Crystal; Symmetry; Case; Theory; Electronic DOS in a window of about ±0.2 eV centered on the Fermi energy [states/eV per atom]; Elastic strain energy [meV/atom]; avg. in-plane stress (+ = tension) [GPa]
Al5Co2; C2/m; under biaxial strain of +1.6% in the (100) plane; DFT-LDA; 0.428; 5.563; 4.088